Simulation summary

crystal; space group; case; method; result
α-GeTe; -; zinc interstitial; r²SCAN+rVV10; "distance from the Zn atom to its nearest neighbour, Ge (charge +2) 2.49 Å; distance from the Zn atom to its nearest neighbour, Ge (charge 0) 2.42 Å"
diamond-cubic Ge; Fd-3m; interstitial Zn; HSE; distance from the Zn atom to its nearest neighbour, Ge (charge +2) 2.53 Å